First-principles data

- amorphous InGaZnO_x (In/Ga/Zn molar ratio 4/1/1), H atom (neighbours In at 1.85 Å (which has 5 O), In at 1.97 Å (5 O); nearest O at 2.46 and 2.50 Å) at an O vacancy with one H 3.7 Å away (charge -1; as H on metal; the missing O was bonded to 4 In; the metals nearest to the vacant site are Ga at 1.7 Å, In at 1.7 Å, In at 1.8 Å, In at 3.2 Å and Zn at 3.6 Å): HSE06 on r2SCAN geometries (remark: such values missed their lab check, which had only other elements; a learned potential made the glass; it may ionize in a larger cell; metals trap two of the electrons, and in HSE06 such forms are almost never as stable as charge +1) quadrupole coupling C_Q of ²H 0.063 MHz, field-gradient asymmetry η 0.06
- amorphous gallium-zinc oxide (1:5 Ga:Zn), H atom (neighbours Zn at 1.63 Å (which has 3 O), Zn at 1.65 Å (3 O); nearest O at 2.75 and 2.83 Å) at an O vacancy holding one H (charge -1; as H on metal; the missing O was bonded to 4 Zn; nearest metals Zn at 1.9 Å, Zn at 2.0 Å, Zn at 2.1 Å, Zn at 2.2 Å and Zn at 3.4 Å): HSE06 on r2SCAN geometries (remark: such values missed their lab check, which had only other elements; a learned potential made the glass; it may ionize in a larger cell; metals trap two of the electrons, and in HSE06 such forms are almost never as stable as charge +1) quadrupole coupling C_Q of ²H 0.084 MHz, field-gradient asymmetry η 0.25